formula & space group & system & functional & remark & B 1s binding-energy shift from the defect-free crystal in the initial-state approximation (average of 2 atoms 2.3 Å from the defect center) [eV] & initial-state shift in B 1s core-electron binding energy (ΔCEBE) from its perfect-crystal value, for a single atom 2.4 Å from the defect center [eV] & B 1s binding-energy shift from the defect-free crystal in the initial-state approximation (average of 2 atoms 2.6 Å from the defect center) [eV] & initial-state shift in B 1s core-electron binding energy (ΔCEBE) from its perfect-crystal value, for a single atom 2.9 Å from the defect center [eV] & B 1s binding-energy shift from the defect-free crystal in the initial-state approximation (average of 2 atoms 3.1 Å from the defect center) [eV] & initial-state shift in B 1s core-electron binding energy (ΔCEBE) from its perfect-crystal value, for a single atom 4.9 Å from the defect center [eV] \\
\hline
BN & F-43m & S on N's site next to Si on B's site, charge 0 & r2SCAN meta-GGA & such values missed their lab check, which had only other elements & 0.07 & 0.07 & -0.50 & -1.37 & 0.16 & -0.33 \\